According to r2SCAN on r2SCAN+rVV10 geometries, a polar o-phase (Pca21) HfO₂ (001) film with 6 layers of metal ions and vacuum on both sides (1×2 slab, polar c axis, OH⁻ and H⁺ adsorbed on the positive and negative faces respectively (2 each), 2 La-for-Hf substitution and 1 O vacancy, counts per 52 Å² cell, dopants mid-slab) (remark: not checked against measurements; the doped film is only metastable) has a solution energy (taking up hexagonal La2O3 and giving off monoclinic HfO2) of 0.156 eV per La.

According to r2SCAN on r2SCAN+rVV10 geometries, a free-standing (101) slab of tetragonal (P42/nmc) Hf₀.₅Zr₀.₅O₂ with 6 cation layers (indexed on a 3.6 × 3.6 × 5.2 Å cell, Hf and Zr in alternate planes, bare, doped with 1 La for Hf and 1 interstitial H per 45 Å² cell, dopants in the second cation layer) (remark: not checked against measurements; the doped film is only metastable) has a solution energy (taking up hexagonal La2O3 and H2O and giving off monoclinic HfO2) of -0.180 eV per La and a change on doping in the vacuum-level step (face near the dopants minus far face) of 0.03 eV.